Simulation summary

PbCrO4 in #88
functional: GGA-PBEsol
heat of formation: -1.7 eV per atom
measured: PbCrO4 (P21/c): formation enthalpy -931 kJ/mol (298 K)